DFT results

Within PBE+U, Gd15GaAl4 in R3, rhombohedral is found to have a calculated gap between filled and empty bands at the mesh's k-points, which can be wider than the band gap (0 if under 0.1 eV) of 0.00 eV.
GdIrC2 in Pnma was studied in PBE+U, where its calculated gap between filled and empty bands at the mesh's k-points, which can be wider than the band gap (0 if under 0.1 eV) equals 0.00 eV.
Within PBE, Hf2ZrCo2Ga6 in Pmmn, orthorhombic is found to have a calculated gap between filled and empty bands at the mesh's k-points, which can be wider than the band gap (0 if under 0.1 eV) of 0.00 eV.
Within PBE+U, SrCo2Mn2O8 in R-3, rhombohedral is found to have a calculated gap between filled and empty bands at the mesh's k-points, which can be wider than the band gap (0 if under 0.1 eV) of 1.49 eV.
V3InO7 in P21/m, monoclinic was studied in PBE+U, where its calculated gap between filled and empty bands at the mesh's k-points, which can be wider than the band gap (0 if under 0.1 eV) equals 0.30 eV.